Calculated properties

CsMnS₂ (cesium manganese sulfide) (C2/m) was studied in r2SCAN+rVV10, where its nearest-neighbour bond length d(Mn–S) equals 2.25 Å and its nearest-neighbour bond length d(Cs–S) equals 3.50 Å.
Within r2SCAN+rVV10, CuMgScTe₃ (copper magnesium scandium telluride) (P2₁/m) (remark: elastically unstable) is found to have a single-crystal elastic constant C44 of 6.0 GPa, a single-crystal elastic constant C55 of 23.5 GPa, a single-crystal elastic constant C66 of -6.1 GPa, a single-crystal elastic constant C15 of 1.4 GPa, a single-crystal elastic constant C25 of -1.6 GPa and a single-crystal elastic constant C35 of -3.0 GPa.
Within r²SCAN, intermetallic Zr₂MnZn₆ (P-3m1) is found to have a magnetic moment of 0.00 μB per atom.
intermetallic LaGaSn (P3m1) was studied in r²SCAN, where its mean atomic volume equals 27.1 A^3/atom.